First-principles data

Task: estimate the RPBE on r2SCAN+rVV10 geometries result for single Ru atom on suspended single-layer 1T-SnS<sub>2</sub> with one V_S in the top face (remark: not checked against measurements).
Answer: energy barrier for passing through the monolayer from its lowest-energy site 3.01 eV

Task: estimate the transition-state theory on optB88-vdW//r2SCAN+rVV10 (no better than guessing on published processes) result for the initial uptake of tricarbonyl(trimethylenemethane)ruthenium after the inhibitor benzenethiol (100 Pa; a layer with a one-molecule gap in each cell wherever it stays) on uncovered TiN(100) compared with amorphous SiO<sub>2</sub> having an OH density of 4.1 nm⁻² (precursor partial pressure 10 Pa) (remark: r2SCAN+rVV10 missed its lab check on sticking probabilities; first steps on ideal surfaces, not a film's selectivity; one patch of a glass that a learned potential made; the reference surface relaxed to a lower form; the slab has a lower form; this approach missed its lab check on selectivity; uptake on TiN(100) is rough).
Answer: log₁₀ of the uptake selectivity ratio, TiN(100) over SiO<sub>2</sub>, at 150 °C -5.3

Task: estimate the ωB97M-V//r2SCAN+rVV10 result for an inhibitor layer of benzotriazole (bound by benzotriazole + OH* → C6H4N3* + H2O) on methylated amorphous SiO2 (a model of SiOCH), with 2.8 Si-CH3 and 1.4 OH per nm² (1.45 nm² cell) (remark: r2SCAN+rVV10 missed its lab check on layers' densities and losses; another form might fill its gaps; one patch of a glass that a learned potential made; the full layer is unfavourable at 200 °C and 100 Pa; the slab may have a lower form; this layer may not form).
Answer: full-layer coverage, until sites run out or further molecules gain over 0.5 eV less than the first 0.7 molecules per nm²

Task: estimate the PBE0-D3(BJ) result for the gas-phase reaction Mo(OtBu)6 → Mo(OH)(OtBu)5 + Me2C=CH2 (remark: not checked against measurements).
Answer: single-step barrier height in enthalpy at 298 K 187.5 kJ mol⁻¹ and Δ‡S (one step, 298 K, 1 bar) 5 J/(mol K)

Task: estimate the B2GP-PLYP-D3(BJ)//ωB97X-D3(BJ) result for the gas-phase dissociative ionization e⁻ + Ni(C2Me2)(CO)3 → Ni(CO)3⁺ + MeC≡CMe + 2 e⁻ (C2Me2: 2-butyne) (remark: not checked against measurements; the double hybrid and the other functionals disagree).
Answer: thermochemical threshold at 0 K 10.61 eV

Q: What does scalar-relativistic r2SCAN give for the B + Ba system (two neutral atoms in free space) (lowest electronic state obtained, classical binary collision, repulsive part of the potential only, barium on boron at rest, incident energy in the lab frame) (remark: not checked against measurements)?
A: The nuclear stopping power per unit atomic number density at 1370 eV is 556 eV Å², the nuclear stopping power per unit atomic number density at 4111 eV is 901 eV Å², the nuclear stopping power per unit atomic number density at 13704 eV is 1360 eV Å² and the nuclear stopping power per unit atomic number density at 41111 eV is 1720 eV Å².

Q: What does B2GP-PLYP-D3(BJ)//ωB97X-D3(BJ) give for the gas-phase dissociative ionization e⁻ + SnMe(SiH3) → Sn(SiH3)⁺ + CH3 + 2 e⁻ (remark: not checked against measurements)?
A: The thermochemical threshold at 0 K is 9.33 eV.

Q: What does RPBE//rev-vdW-DF2 give for the reaction Ru(PhEt)(chd)* → Ru(cyclo[CH2CHCHCHCHCH])(PhEt)* + H* on Ru(0001) precovered with 0.6 PhEt per nm² (1.59 nm² cell, PhEt: ethylbenzene, chd: 1,3-cyclohexadiene) (remark: any barrier to entering the layer is left out)?
A: The transition-state level on the energy profile, with the gas-phase reactant as zero is 1.34 eV.

Q: What does ωB97M-V//ωB97X-D3(BJ) give for gaseous BiBr2⁻ (triplet, anion of: bismuth dibromide)?
A: The E(singlet) − E(triplet) is 0.18 eV.

Task: estimate the PBE0-D3(BJ)//ωB97X-D3(BJ) result for the gas-phase dissociative ionization e⁻ + CCl2Br → CClBr + Cl⁺ + 2 e⁻ (remark: not checked against measurements).
Answer: thermochemical threshold at 0 K 16.11 eV

Q: What does DFT-HSE06 give for an In vacancy (VIn) in c-In<sub>2</sub>O<sub>3</sub> (charge +2, spin 3/2, on the In site with 6 O at a mean 2.19 Å, about C2 symmetry, nucleus: In with 6 O at 2.15 to 2.24 Å, 4.79 Å from the atom with the most spin) (remark: a lower, rearranged state exists; the state is in doubt; the ground state is unsure; the isotropic part lacks core polarization)?
A: The Fermi contact hyperfine parameter a of ¹¹⁵In is -5.52 MHz and the ¹¹⁵In dipolar hyperfine coupling T (A∥ = A<sub>iso</sub> + 2T) is -0.14 MHz.

Task: estimate the r2SCAN+rVV10 result for a free-standing (110) slab of polar orthorhombic (Pca21) HfO<sub>2</sub> with 8 cation layers (36 Å² surface cell with 1 O chemisorbed on each side in a peroxide configuration, polar along [001]) (remark: not checked against measurements).
Answer: mid-film polar off-centering as a proportion of bulk, measured along the bulk off-centering direction 88 %, abs. IP polar displacement, cations vs. anions, film center 0.252 Å and out-of-plane polar displacement of cations relative to anions at the film centre (magnitude) 0.003 Å